* alpha-Al2O3 (R-3c), Ge on Al's site next to Zn on Al's site, charge -1, spin 1/2, about C3 symmetry, nucleus: Al with 6 O at 1.83 to 1.99 Å, 2.82 Å from the atom with the most spin, mean of 3 alike: r2SCAN on HSE06 geometries (remark: this charge is never the stable one) quadrupole coupling constant C_Q(²⁷Al) 2.98 MHz, net spin within the atom's Voronoi cell -0.001 electrons
* AlN (aluminum nitride), vacancy–scandium complex (V(N)–Sc(Al)), charge +2, spin 1/2, about Cs symmetry, nucleus: Al with 3 N at 1.82 to 1.84 Å, 3.43 Å from the atom with the most spin: DD-PBE0 on HSE06 geometries quadrupole coupling constant C_Q(²⁷Al) 25.8 MHz, net spin within the atom's Voronoi cell 0.059 electrons